Calculated properties

PBE run on YSc2Al2N5 (yttrium scandium aluminum nitride) (C2/m, No. 12), (100) surface, film thickness 13.8 Å finished: mean distance to the nearest neighbour = 2.040 Å, distance between the film's outermost nuclei = 12.56 Å, shortest distance between two atoms = 1.826 Å
PBEsol run on La3YO6 (lanthanum yttrium oxide) (P3m1, No. 156), (11-20) surface, film thickness 5.8 Å finished: mean distance to the nearest neighbour = 2.218 Å, distance between the film's outermost nuclei = 4.296 Å, shortest distance between two atoms = 2.076 Å